Relaxed structures from a DFT study of Zn at the Σ5 (001) twist grain boundary in fcc Ir

They can include metastable forms and reference structures, such as a clean host or a free molecule. Learned potentials proposed many of the starting structures, and made any amorphous part.

A periodic cell (Ir139Zn), relaxed in r2SCAN with the first 20 atoms held:
140
Lattice="6.0794 6.0794 0 -6.0794 6.0794 0 -1.2228 -2.4329 27.4378" pbc="T T T"
Ir -0.001 0.001 0.864
Ir -0.001 6.08 0.864
Ir -1.23 2.445 1.172
Ir 1.23 3.635 1.172
Ir -2.444 4.85 1.172
Ir 3.635 4.849 1.172
Ir -3.634 7.31 1.171
Ir 2.445 7.31 1.171
Ir -1.23 8.524 1.172
Ir 1.23 9.714 1.172
Ir -1.815 -0.624 26.271
Ir -0.621 1.839 26.271
Ir -3.026 3.052 26.274
Ir 3.053 3.052 26.274
Ir -5.492 4.243 26.271
Ir 0.587 4.243 26.271
Ir -1.815 5.455 26.271
Ir -0.621 7.919 26.271
Ir -4.259 6.686 26.572
Ir 1.82 6.686 26.572
Ir 0.606 1.811 3
Ir -3.039 3.04 3.04
Ir 3.04 3.04 3.041
Ir -0.604 4.269 3.002
Ir -4.267 5.473 3.003
Ir 1.814 5.473 3.002
Ir -1.811 6.686 3.002
Ir 4.27 6.686 3.002
Ir 0.606 7.889 3.001
Ir -0.604 10.347 3.001
Ir 0.001 0 4.94
Ir -1.204 2.434 4.94
Ir 1.206 3.644 4.94
Ir -2.433 4.874 4.94
Ir 3.645 4.875 4.94
Ir 0.002 6.08 4.939
Ir -3.642 7.284 4.94
Ir 2.436 7.285 4.94
Ir -1.203 8.515 4.94
Ir 1.207 9.725 4.94
Ir 0.624 1.821 6.862
Ir -3.038 3.04 6.86
Ir 3.041 3.039 6.862
Ir -0.62 4.257 6.862
Ir -4.256 5.458 6.862
Ir 1.822 5.458 6.862
Ir -1.819 6.701 6.862
Ir 4.259 6.701 6.861
Ir 0.623 7.901 6.861
Ir -0.621 10.338 6.863
Ir 0.002 0 8.779
Ir -1.206 2.428 8.788
Ir 1.205 3.643 8.783
Ir -2.427 4.871 8.788
Ir 3.645 4.876 8.783
Ir 0.002 6.079 8.78
Ir -3.642 7.282 8.783
Ir 2.43 7.287 8.788
Ir -1.201 8.515 8.784
Ir 1.21 9.73 8.788
Ir -1.813 0.607 10.717
Ir 0.608 1.809 10.726
Ir -3.038 3.039 10.685
Ir 3.042 3.039 10.69
Ir -0.606 4.265 10.72
Ir -4.263 5.471 10.717
Ir 1.811 5.473 10.725
Ir -1.807 6.685 10.725
Ir 0.61 7.894 10.72
Ir -0.604 10.35 10.726
Ir 1.232 3.641 12.546
Ir 3.641 4.849 12.546
Ir -3.637 7.308 12.547
Ir -1.226 8.518 12.547
Ir -1.228 2.439 12.554
Ir -4.844 3.64 12.555
Ir -2.44 4.847 12.555
Ir 2.446 7.31 12.557
Ir 0.005 -0.002 12.852
Ir 0.004 6.078 12.854
Ir -3.046 3.04 14.597
Zn 3.035 3.04 14.568
Ir -0.593 1.817 14.898
Ir -5.501 4.262 14.896
Ir 0.569 4.265 14.875
Ir -1.821 5.494 14.895
Ir 4.261 5.506 14.874
Ir -4.272 6.656 14.874
Ir 1.809 6.668 14.894
Ir -0.584 7.893 14.878
Ir -2.432 1.222 16.725
Ir 1.23 2.427 16.715
Ir -1.23 3.653 16.721
Ir 2.421 4.848 16.717
Ir -3.661 4.857 16.725
Ir -2.435 7.309 16.718
Ir 1.221 8.505 16.724
Ir -1.24 9.731 16.712
Ir -0.005 0.002 16.759
Ir -0.004 6.081 16.76
Ir 3.034 3.039 18.647
Ir -1.844 -0.607 18.655
Ir -0.616 1.829 18.66
Ir -3.046 3.039 18.662
Ir 0.603 4.242 18.656
Ir -5.473 4.25 18.66
Ir -1.836 5.469 18.659
Ir -4.247 6.686 18.663
Ir 1.825 6.69 18.667
Ir -0.613 7.915 18.656
Ir -0.004 -0.008 20.588
Ir -2.426 1.226 20.579
Ir -4.873 2.418 20.579
Ir 1.204 2.424 20.578
Ir -1.223 3.66 20.572
Ir -3.657 4.862 20.578
Ir 2.428 4.864 20.578
Ir -0.004 6.071 20.588
Ir -2.432 7.303 20.578
Ir -1.221 9.733 20.57
Ir -1.825 -0.598 22.503
Ir -0.615 1.815 22.503
Ir -3.055 3.043 22.498
Ir 3.025 3.043 22.495
Ir -5.465 4.25 22.503
Ir 0.615 4.253 22.502
Ir -1.828 5.483 22.503
Ir -4.26 6.688 22.507
Ir 1.822 6.687 22.507
Ir -0.614 7.893 22.503
Ir 0.008 0.001 24.447
Ir -2.448 1.215 24.442
Ir -4.864 2.422 24.441
Ir 1.214 2.424 24.439
Ir -1.222 3.646 24.4
Ir -3.652 4.872 24.439
Ir 2.43 4.873 24.438
Ir 0.008 6.08 24.448
Ir -2.451 7.295 24.442
Ir -1.221 9.724 24.399

A periodic cell (Ir139Zn), relaxed in r2SCAN with the first 20 atoms held:
140
Lattice="6.0794 6.0794 0 -6.0794 6.0794 0 -1.2228 -2.4329 27.4378" pbc="T T T"
Ir -0.001 0.001 0.864
Ir -0.001 6.08 0.864
Ir -1.23 2.445 1.172
Ir 1.23 3.635 1.172
Ir -2.444 4.85 1.172
Ir 3.635 4.849 1.172
Ir -3.634 7.31 1.171
Ir 2.445 7.31 1.171
Ir -1.23 8.524 1.172
Ir 1.23 9.714 1.172
Ir -1.815 -0.624 26.271
Ir -0.621 1.839 26.271
Ir -3.026 3.052 26.274
Ir 3.053 3.052 26.274
Ir -5.492 4.243 26.271
Ir 0.587 4.243 26.271
Ir -1.815 5.455 26.271
Ir -0.621 7.919 26.271
Ir -4.259 6.686 26.572
Ir 1.82 6.686 26.572
Ir 0.605 1.811 3.002
Ir -3.039 3.04 3.038
Ir 3.041 3.04 3.038
Ir -0.605 4.269 3.001
Ir -4.266 5.475 3.002
Ir 1.813 5.473 3.003
Ir -1.809 6.687 3.002
Ir 4.269 6.684 3.003
Ir 0.608 7.889 3.001
Ir -0.603 10.347 3.003
Ir 0.002 0 4.943
Ir -1.204 2.435 4.941
Ir 1.204 3.644 4.939
Ir -2.433 4.878 4.939
Ir 3.647 4.874 4.94
Ir 0.001 6.08 4.94
Ir -3.644 7.286 4.941
Ir 2.437 7.283 4.94
Ir -1.202 8.515 4.939
Ir 1.207 9.725 4.941
Ir 0.623 1.823 6.864
Ir -3.038 3.04 6.862
Ir 3.042 3.04 6.862
Ir -0.626 4.261 6.864
Ir -4.255 5.459 6.864
Ir 1.821 5.453 6.863
Ir -1.817 6.707 6.863
Ir 4.259 6.7 6.863
Ir 0.629 7.899 6.863
Ir -0.62 10.337 6.865
Ir 0.002 0.001 8.788
Ir -1.199 2.432 8.786
Ir 1.211 3.651 8.781
Ir -2.427 4.871 8.782
Ir 3.649 4.879 8.785
Ir 0.002 6.08 8.772
Ir -3.646 7.28 8.786
Ir 2.431 7.288 8.782
Ir -1.206 8.508 8.782
Ir 1.204 9.727 8.786
Ir -1.804 0.611 10.725
Ir 0.613 1.806 10.726
Ir -3.036 3.04 10.684
Ir 3.043 3.039 10.685
Ir -0.61 4.267 10.719
Ir -4.272 5.469 10.725
Ir 1.816 5.467 10.717
Ir -1.812 6.693 10.717
Ir 0.614 7.894 10.718
Ir -0.609 10.354 10.725
Ir 1.225 3.626 12.545
Ir -2.454 4.856 12.545
Ir 2.46 7.303 12.546
Ir -1.218 8.535 12.545
Ir -1.221 2.466 12.565
Ir -4.851 3.615 12.565
Ir 3.616 4.854 12.564
Ir -3.609 7.305 12.567
Ir 0.005 6.078 12.847
Zn 0.002 0 12.874
Ir -3.047 3.04 14.593
Ir 3.034 3.04 14.589
Ir -0.61 1.81 14.896
Ir -5.485 4.269 14.894
Ir 0.594 4.271 14.887
Ir -1.812 5.481 14.884
Ir 4.264 5.479 14.892
Ir -4.277 6.682 14.891
Ir 1.799 6.679 14.882
Ir -0.609 7.886 14.889
Ir -2.44 1.225 16.717
Ir 1.225 2.432 16.715
Ir -1.23 3.649 16.718
Ir -3.655 4.852 16.717
Ir 2.423 4.857 16.725
Ir -2.439 7.301 16.724
Ir 1.221 8.508 16.721
Ir -1.237 9.726 16.712
Ir -0.005 0.001 16.752
Ir -0.005 6.081 16.758
Ir -1.842 -0.603 18.658
Ir -0.61 1.834 18.656
Ir -3.047 3.039 18.654
Ir 3.033 3.039 18.654
Ir -5.481 4.244 18.657
Ir 0.606 4.248 18.654
Ir -1.838 5.469 18.653
Ir -4.25 6.683 18.665
Ir 1.825 6.69 18.66
Ir -0.617 7.91 18.653
Ir -0.004 -0.008 20.587
Ir -2.432 1.225 20.579
Ir -4.876 2.424 20.581
Ir 1.204 2.423 20.579
Ir -1.222 3.654 20.574
Ir -3.652 4.863 20.579
Ir 2.428 4.865 20.58
Ir -0.004 6.072 20.589
Ir -2.432 7.303 20.58
Ir -1.223 9.734 20.572
Ir -1.827 -0.597 22.502
Ir -0.614 1.814 22.502
Ir -3.055 3.043 22.498
Ir 3.024 3.042 22.498
Ir -5.466 4.252 22.502
Ir 0.615 4.252 22.502
Ir -1.826 5.481 22.502
Ir -4.259 6.686 22.507
Ir 1.819 6.688 22.507
Ir -0.616 7.893 22.502
Ir 0.008 0.001 24.445
Ir -2.45 1.214 24.443
Ir -4.865 2.423 24.439
Ir 1.213 2.422 24.44
Ir -1.222 3.646 24.398
Ir -3.651 4.874 24.44
Ir 2.428 4.872 24.438
Ir 0.008 6.08 24.445
Ir -2.449 7.295 24.442
Ir -1.221 9.726 24.399

A periodic cell (Ir139Zn), relaxed in r2SCAN with the first 20 atoms held:
140
Lattice="6.0794 6.0794 0 -6.0794 6.0794 0 -1.2228 -2.4329 27.4378" pbc="T T T"
Ir -0.001 0.001 0.864
Ir -0.001 6.08 0.864
Ir -1.23 2.445 1.172
Ir 1.23 3.635 1.172
Ir -2.444 4.85 1.172
Ir 3.635 4.849 1.172
Ir -3.634 7.31 1.171
Ir 2.445 7.31 1.171
Ir -1.23 8.524 1.172
Ir 1.23 9.714 1.172
Ir -1.815 -0.624 26.271
Ir -0.621 1.839 26.271
Ir -3.026 3.052 26.274
Ir 3.053 3.052 26.274
Ir -5.492 4.243 26.271
Ir 0.587 4.243 26.271
Ir -1.815 5.455 26.271
Ir -0.621 7.919 26.271
Ir -4.259 6.686 26.572
Ir 1.82 6.686 26.572
Ir 0.606 1.81 3.002
Ir -3.039 3.04 3.041
Ir 3.04 3.039 3.042
Ir -0.605 4.268 3.002
Ir -4.266 5.473 3.003
Ir 1.813 5.472 3.004
Ir -1.811 6.685 3.003
Ir 4.269 6.685 3.003
Ir 0.606 7.889 3.002
Ir -0.605 10.347 3.003
Ir 0 -0.001 4.943
Ir -1.203 2.434 4.942
Ir 1.204 3.645 4.941
Ir -2.434 4.874 4.942
Ir 3.645 4.875 4.942
Ir 0 6.079 4.944
Ir -3.645 7.284 4.941
Ir 2.435 7.284 4.94
Ir -1.204 8.513 4.943
Ir 1.205 9.724 4.941
Ir 0.623 1.82 6.864
Ir -3.039 3.039 6.865
Ir 3.039 3.039 6.866
Ir -0.622 4.257 6.866
Ir -4.258 5.456 6.866
Ir 1.822 5.457 6.865
Ir -1.822 6.7 6.865
Ir 4.257 6.701 6.863
Ir 0.624 7.9 6.864
Ir -0.623 10.338 6.866
Ir 0.002 -0.003 8.788
Ir -1.205 2.431 8.787
Ir 1.204 3.643 8.788
Ir -2.433 4.873 8.79
Ir 3.645 4.876 8.791
Ir 0 6.078 8.785
Ir -3.647 7.28 8.788
Ir 2.435 7.286 8.789
Ir -1.205 8.513 8.786
Ir 1.203 9.722 8.789
Ir -1.808 0.606 10.731
Ir 0.603 1.813 10.727
Ir -3.043 3.031 10.686
Ir 3.038 3.033 10.687
Ir -0.606 4.274 10.735
Ir -4.273 5.471 10.729
Ir 1.815 5.471 10.722
Ir -1.808 6.681 10.731
Ir 0.605 7.89 10.727
Ir -0.608 10.344 10.73
Ir -2.459 4.841 12.549
Ir -1.23 2.459 12.562
Ir -4.844 3.624 12.566
Ir 1.233 3.64 12.55
Ir 3.63 4.841 12.559
Ir -3.628 7.302 12.558
Ir 2.451 7.309 12.553
Ir -1.236 8.51 12.554
Ir -0.005 -0.008 12.84
Ir -0.019 6.064 12.86
Ir -3.04 3.023 14.623
Ir 3.047 3.022 14.604
Ir -0.612 1.816 14.899
Ir -5.481 4.286 14.898
Ir 0.611 4.271 14.89
Zn -1.805 5.514 14.851
Ir 4.268 5.485 14.892
Ir -4.307 6.673 14.872
Ir 1.788 6.662 14.879
Ir -0.58 7.91 14.884
Ir -2.447 1.232 16.717
Ir 1.222 2.426 16.715
Ir -1.237 3.649 16.706
Ir 2.421 4.846 16.72
Ir -3.653 4.859 16.723
Ir -2.436 7.31 16.717
Ir 1.23 8.509 16.71
Ir -1.228 9.723 16.714
Ir -0.009 0.012 16.77
Ir -0.008 6.076 16.763
Ir -3.045 3.043 18.647
Ir -1.841 5.474 18.642
Ir -0.615 7.907 18.647
Ir -1.847 -0.605 18.661
Ir -0.608 1.824 18.666
Ir 3.028 3.046 18.651
Ir -5.481 4.241 18.652
Ir 0.592 4.245 18.652
Ir -4.244 6.682 18.661
Ir 1.828 6.689 18.66
Ir -0.006 0.003 20.578
Ir -2.443 1.222 20.574
Ir -4.878 2.421 20.58
Ir 1.204 2.424 20.584
Ir -1.225 3.653 20.569
Ir -3.652 4.864 20.576
Ir 2.429 4.854 20.573
Ir -0.004 6.07 20.584
Ir -2.431 7.305 20.577
Ir -1.212 9.736 20.566
Ir -1.827 -0.599 22.501
Ir -0.617 1.815 22.503
Ir -3.057 3.042 22.493
Ir 3.025 3.042 22.496
Ir -5.465 4.253 22.499
Ir 0.615 4.251 22.502
Ir -1.826 5.481 22.501
Ir -4.26 6.687 22.506
Ir 1.819 6.686 22.507
Ir -0.615 7.894 22.5
Ir 0.007 0.002 24.443
Ir -2.45 1.214 24.441
Ir -4.865 2.422 24.444
Ir 1.215 2.422 24.444
Ir -1.224 3.645 24.398
Ir -3.653 4.874 24.437
Ir 2.429 4.873 24.438
Ir 0.007 6.079 24.442
Ir -2.446 7.295 24.439
Ir -1.219 9.726 24.398

A periodic cell (Ir139Zn), relaxed in r2SCAN with the first 20 atoms held:
140
Lattice="6.0794 6.0794 0 -6.0794 6.0794 0 -1.2228 -2.4329 27.4378" pbc="T T T"
Ir -0.001 0.001 0.864
Ir -0.001 6.08 0.864
Ir -1.23 2.445 1.172
Ir 1.23 3.635 1.172
Ir -2.444 4.85 1.172
Ir 3.635 4.849 1.172
Ir -3.634 7.31 1.171
Ir 2.445 7.31 1.171
Ir -1.23 8.524 1.172
Ir 1.23 9.714 1.172
Ir -1.815 -0.624 26.271
Ir -0.621 1.839 26.271
Ir -3.026 3.052 26.274
Ir 3.053 3.052 26.274
Ir -5.492 4.243 26.271
Ir 0.587 4.243 26.271
Ir -1.815 5.455 26.271
Ir -0.621 7.919 26.271
Ir -4.259 6.686 26.572
Ir 1.82 6.686 26.572
Ir 0.606 1.811 3.002
Ir -3.039 3.041 3.042
Ir 3.04 3.04 3.042
Ir -0.604 4.269 3.003
Ir -4.267 5.474 3.003
Ir 1.812 5.473 3.003
Ir -1.811 6.687 3.003
Ir 4.268 6.687 3.003
Ir 0.606 7.89 3.002
Ir -0.605 10.348 3.002
Ir 0.001 0.002 4.944
Ir -1.204 2.436 4.942
Ir 1.205 3.647 4.941
Ir -2.434 4.876 4.94
Ir 3.645 4.877 4.941
Ir -0.001 6.081 4.944
Ir -3.644 7.286 4.943
Ir 2.435 7.285 4.942
Ir -1.204 8.515 4.942
Ir 1.205 9.726 4.941
Ir 0.623 1.823 6.865
Ir -3.039 3.041 6.865
Ir 3.04 3.043 6.866
Ir -0.623 4.259 6.865
Ir -4.259 5.458 6.864
Ir 1.821 5.459 6.865
Ir -1.82 6.704 6.864
Ir 4.259 6.702 6.865
Ir 0.623 7.904 6.863
Ir -0.622 10.338 6.866
Ir 0.001 0.002 8.786
Ir -1.205 2.434 8.79
Ir 1.203 3.649 8.788
Ir -2.434 4.878 8.788
Ir 3.645 4.877 8.787
Ir -0.002 6.079 8.789
Ir -3.644 7.286 8.786
Ir 2.433 7.286 8.787
Ir -1.202 8.515 8.791
Ir 1.208 9.725 8.789
Ir -1.806 0.609 10.734
Ir 0.604 1.81 10.732
Ir -3.045 3.045 10.685
Ir 3.036 3.044 10.687
Ir -0.607 4.275 10.73
Ir -4.267 5.477 10.725
Ir 1.815 5.478 10.726
Ir -1.815 6.69 10.728
Ir 0.608 7.889 10.732
Ir -0.606 10.348 10.724
Ir -4.847 3.635 12.55
Ir -1.235 2.461 12.552
Ir 1.226 3.633 12.555
Ir -2.456 4.845 12.567
Ir 3.64 4.849 12.55
Ir -3.644 7.319 12.557
Ir 2.462 7.314 12.564
Ir -1.233 8.528 12.558
Ir -0.003 6.086 12.842
Ir -0.01 0.016 12.858
Ir -3.06 3.032 14.621
Ir 3.014 3.025 14.604
Zn -0.574 1.793 14.852
Ir -5.505 4.279 14.883
Ir 0.587 4.296 14.875
Ir -1.796 5.473 14.897
Ir 4.267 5.455 14.889
Ir -4.256 6.649 14.879
Ir 1.809 6.682 14.893
Ir -0.602 7.882 14.896
Ir -2.438 1.225 16.711
Ir 1.23 2.425 16.716
Ir -1.226 3.641 16.717
Ir -3.655 4.845 16.712
Ir 2.42 4.852 16.714
Ir -2.442 7.295 16.719
Ir 1.233 8.515 16.716
Ir -1.242 9.726 16.715
Ir -0.008 0 16.762
Ir 0.008 6.082 16.769
Ir -0.611 1.831 18.641
Ir -3.04 3.035 18.647
Ir -1.841 -0.6 18.65
Ir 3.04 3.041 18.651
Ir -5.473 4.241 18.654
Ir 0.6 4.236 18.653
Ir -1.843 5.475 18.653
Ir -4.256 6.687 18.656
Ir 1.821 6.679 18.672
Ir -0.609 7.916 18.661
Ir -0.004 -0.01 20.583
Ir -2.43 1.224 20.577
Ir -4.876 2.433 20.575
Ir 1.206 2.42 20.577
Ir -1.22 3.653 20.568
Ir -3.653 4.863 20.58
Ir 2.429 4.862 20.583
Ir 0.007 6.071 20.578
Ir -2.428 7.292 20.573
Ir -1.231 9.73 20.565
Ir -1.827 -0.599 22.501
Ir -0.615 1.812 22.501
Ir -3.055 3.043 22.493
Ir 3.024 3.041 22.496
Ir -5.465 4.251 22.501
Ir 0.615 4.25 22.501
Ir -1.824 5.481 22.5
Ir -4.257 6.686 22.505
Ir 1.821 6.687 22.507
Ir -0.614 7.893 22.501
Ir 0.006 0 24.441
Ir -2.449 1.218 24.441
Ir -4.866 2.422 24.438
Ir 1.215 2.42 24.438
Ir -1.219 3.646 24.397
Ir -3.651 4.873 24.444
Ir 2.429 4.873 24.442
Ir 0.008 6.081 24.443
Ir -2.448 7.293 24.441
Ir -1.222 9.724 24.398

A periodic cell (Ir139Zn), relaxed in r2SCAN with the first 20 atoms held:
140
Lattice="6.0794 6.0794 0 -6.0794 6.0794 0 -1.2228 -2.4329 27.4378" pbc="T T T"
Ir -0.001 0.001 0.864
Ir -0.001 6.08 0.864
Ir -1.23 2.445 1.172
Ir 1.23 3.635 1.172
Ir -2.444 4.85 1.172
Ir 3.635 4.849 1.172
Ir -3.634 7.31 1.171
Ir 2.445 7.31 1.171
Ir -1.23 8.524 1.172
Ir 1.23 9.714 1.172
Ir -1.815 -0.624 26.271
Ir -0.621 1.839 26.271
Ir -3.026 3.052 26.274
Ir 3.053 3.052 26.274
Ir -5.492 4.243 26.271
Ir 0.587 4.243 26.271
Ir -1.815 5.455 26.271
Ir -0.621 7.919 26.271
Ir -4.259 6.686 26.572
Ir 1.82 6.686 26.572
Ir 0.605 1.811 3.002
Ir -3.039 3.042 3.042
Ir 3.039 3.039 3.043
Ir -0.604 4.267 3.004
Ir -4.268 5.473 2.998
Ir 1.811 5.474 2.997
Ir -1.809 6.686 3.004
Ir 4.266 6.688 3.004
Ir 0.607 7.893 3.004
Ir -0.607 10.349 3.004
Ir -0.001 0.001 4.941
Ir -1.205 2.435 4.942
Ir 1.204 3.644 4.941
Ir -2.435 4.877 4.939
Ir 3.644 4.877 4.942
Ir 0.001 6.08 4.945
Ir -3.646 7.285 4.941
Ir 2.434 7.287 4.943
Ir -1.205 8.515 4.942
Ir 1.204 9.726 4.942
Ir 0.619 1.813 6.87
Ir 3.039 3.039 6.865
Ir -3.039 3.052 6.871
Ir -0.612 4.257 6.868
Ir -4.259 5.459 6.86
Ir 1.823 5.458 6.862
Ir -1.82 6.702 6.864
Ir 4.247 6.705 6.868
Ir 0.623 7.902 6.865
Ir -0.624 10.34 6.866
Ir 0.003 0.007 8.784
Ir -1.2 2.435 8.78
Ir 1.204 3.651 8.787
Ir -2.438 4.867 8.776
Ir 3.648 4.87 8.794
Ir -0.003 6.086 8.787
Ir -3.64 7.284 8.79
Ir 2.436 7.282 8.789
Ir -1.205 8.514 8.8
Ir 1.196 9.725 8.788
Ir -1.819 0.604 10.724
Ir 0.607 1.804 10.722
Ir 3.041 3.037 10.679
Ir -3.036 3.052 10.674
Ir -0.6 4.278 10.726
Ir -4.27 5.469 10.727
Ir 1.804 5.474 10.73
Ir -1.81 6.687 10.731
Ir 0.602 7.899 10.721
Ir -0.611 10.354 10.728
Ir -1.233 2.447 12.547
Ir -2.438 4.858 12.544
Ir -3.658 7.314 12.55
Ir 2.437 7.329 12.543
Ir -4.82 3.635 12.567
Ir 1.242 3.622 12.557
Ir 3.607 4.872 12.56
Zn -1.242 8.555 12.59
Ir -0.011 -0.019 12.839
Ir -0.005 6.064 12.822
Ir -3.036 3.034 14.603
Ir 3.056 3.026 14.584
Ir -0.599 1.802 14.885
Ir -5.491 4.262 14.887
Ir 0.589 4.269 14.889
Ir -1.809 5.497 14.877
Ir 4.277 5.471 14.883
Ir -4.277 6.679 14.886
Ir 1.8 6.663 14.87
Ir -0.586 7.881 14.891
Ir -2.434 1.22 16.714
Ir 1.225 2.43 16.716
Ir -1.235 3.646 16.706
Ir -3.649 4.856 16.717
Ir 2.43 4.854 16.716
Ir -2.437 7.308 16.708
Ir 1.231 8.508 16.711
Ir -1.235 9.722 16.707
Ir 0.001 -0.004 16.756
Ir 0.002 6.073 16.757
Ir -0.608 1.835 18.65
Ir -3.046 3.036 18.645
Ir 3.036 3.038 18.648
Ir -1.837 -0.605 18.655
Ir -5.475 4.241 18.653
Ir 0.603 4.247 18.652
Ir -1.838 5.472 18.654
Ir -4.248 6.683 18.661
Ir 1.833 6.682 18.659
Ir -0.61 7.91 18.651
Ir -0.001 -0.009 20.583
Ir -2.428 1.225 20.576
Ir -4.873 2.421 20.577
Ir 1.206 2.422 20.577
Ir -1.219 3.654 20.571
Ir -3.65 4.862 20.577
Ir 2.428 4.862 20.578
Ir -0.002 6.072 20.585
Ir -2.429 7.303 20.576
Ir -1.219 9.733 20.569
Ir -1.825 -0.598 22.499
Ir -0.613 1.814 22.501
Ir -3.053 3.041 22.494
Ir 3.026 3.042 22.494
Ir -5.463 4.251 22.501
Ir 0.616 4.251 22.501
Ir -1.826 5.481 22.501
Ir -4.257 6.687 22.507
Ir 1.822 6.687 22.507
Ir -0.614 7.893 22.501
Ir 0.008 0.001 24.444
Ir -2.448 1.215 24.441
Ir -4.864 2.423 24.439
Ir 1.215 2.422 24.439
Ir -1.221 3.645 24.398
Ir -3.65 4.873 24.438
Ir 2.429 4.873 24.438
Ir 0.008 6.08 24.444
Ir -2.448 7.295 24.441
Ir -1.221 9.725 24.398

A periodic cell (Ir139Zn), relaxed in r2SCAN with the first 20 atoms held:
140
Lattice="6.0794 6.0794 0 -6.0794 6.0794 0 -1.2228 -2.4329 27.4378" pbc="T T T"
Ir -0.001 0.001 0.864
Ir -0.001 6.08 0.864
Ir -1.23 2.445 1.172
Ir 1.23 3.635 1.172
Ir -2.444 4.85 1.172
Ir 3.635 4.849 1.172
Ir -3.634 7.31 1.171
Ir 2.445 7.31 1.171
Ir -1.23 8.524 1.172
Ir 1.23 9.714 1.172
Ir -1.815 -0.624 26.271
Ir -0.621 1.839 26.271
Ir -3.026 3.052 26.274
Ir 3.053 3.052 26.274
Ir -5.492 4.243 26.271
Ir 0.587 4.243 26.271
Ir -1.815 5.455 26.271
Ir -0.621 7.919 26.271
Ir -4.259 6.686 26.572
Ir 1.82 6.686 26.572
Ir 0.607 1.811 3.002
Ir -3.039 3.041 3.042
Ir 3.041 3.04 3.042
Ir -0.604 4.268 3.003
Ir -4.265 5.474 3.003
Ir 1.814 5.474 3.003
Ir -1.81 6.686 3.003
Ir 4.269 6.687 3.003
Ir 0.607 7.891 3.002
Ir -0.604 10.349 3.002
Ir 0.003 0.001 4.944
Ir -1.201 2.436 4.941
Ir 1.206 3.647 4.942
Ir -2.432 4.876 4.941
Ir 3.648 4.875 4.941
Ir 0.003 6.082 4.943
Ir -3.642 7.285 4.942
Ir 2.437 7.285 4.942
Ir -1.202 8.515 4.941
Ir 1.207 9.726 4.944
Ir 0.625 1.823 6.865
Ir -3.035 3.041 6.866
Ir 3.043 3.041 6.865
Ir -0.619 4.26 6.865
Ir -4.254 5.459 6.866
Ir 1.826 5.458 6.864
Ir -1.817 6.703 6.865
Ir 4.261 6.703 6.865
Ir 0.627 7.901 6.865
Ir -0.62 10.339 6.865
Ir 0.004 0.001 8.786
Ir -1.2 2.436 8.788
Ir 1.21 3.648 8.787
Ir -2.429 4.879 8.789
Ir 3.648 4.873 8.79
Ir 0.002 6.083 8.789
Ir -3.643 7.286 8.79
Ir 2.438 7.283 8.791
Ir -1.198 8.516 8.789
Ir 1.21 9.725 8.787
Ir -1.81 0.608 10.722
Ir 0.611 1.808 10.735
Ir -3.032 3.046 10.688
Ir 3.049 3.047 10.687
Ir -0.598 4.268 10.727
Ir -4.268 5.478 10.731
Ir 1.812 5.474 10.731
Ir -1.803 6.687 10.73
Ir 0.614 7.895 10.73
Ir -0.6 10.349 10.727
Ir -1.225 2.441 12.55
Ir 1.237 3.623 12.562
Ir -4.836 3.651 12.555
Ir 3.635 4.849 12.551
Ir -2.446 4.856 12.557
Ir -3.614 7.318 12.554
Ir 2.456 7.317 12.561
Ir -1.227 8.536 12.566
Ir 0.014 6.084 12.841
Ir 0.025 0.014 12.861
Ir -3.06 3.057 14.604
Ir 3.027 3.057 14.622
Ir -0.63 1.806 14.892
Ir -5.517 4.247 14.881
Ir 0.595 4.261 14.896
Ir -1.786 5.486 14.874
Ir 4.276 5.497 14.881
Zn -4.289 6.646 14.852
Ir 1.797 6.675 14.891
Ir -0.615 7.871 14.9
Ir -2.438 1.231 16.721
Ir 1.223 2.429 16.709
Ir -1.234 3.651 16.712
Ir -3.659 4.848 16.717
Ir 2.43 4.845 16.717
Ir -2.445 7.298 16.722
Ir 1.216 8.514 16.716
Ir -1.242 9.727 16.708
Ir -0.003 0.004 16.762
Ir -0.002 6.069 16.769
Ir 3.029 3.035 18.647
Ir -5.476 4.249 18.647
Ir -4.252 6.685 18.649
Ir -1.842 -0.61 18.654
Ir -0.605 1.832 18.652
Ir -3.044 3.032 18.651
Ir 0.597 4.254 18.666
Ir -1.849 5.476 18.654
Ir 1.832 6.683 18.669
Ir -0.61 7.915 18.651
Ir -0.005 -0.007 20.584
Ir -2.436 1.233 20.573
Ir -4.886 2.42 20.574
Ir 1.205 2.423 20.577
Ir -1.223 3.653 20.575
Ir -3.654 4.862 20.577
Ir 2.437 4.865 20.575
Ir -0.002 6.061 20.578
Ir -2.432 7.302 20.576
Ir -1.222 9.735 20.573
Ir -1.826 -0.597 22.502
Ir -0.617 1.814 22.502
Ir -3.057 3.043 22.497
Ir 3.025 3.043 22.493
Ir -5.466 4.25 22.5
Ir 0.615 4.25 22.503
Ir -1.827 5.481 22.5
Ir -4.261 6.687 22.506
Ir 1.819 6.688 22.506
Ir -0.616 7.891 22.5
Ir 0.007 0.002 24.442
Ir -2.45 1.215 24.441
Ir -4.866 2.421 24.439
Ir 1.216 2.423 24.438
Ir -1.221 3.645 24.402
Ir -3.653 4.872 24.437
Ir 2.428 4.874 24.437
Ir 0.007 6.08 24.443
Ir -2.448 7.293 24.44
Ir -1.222 9.725 24.402
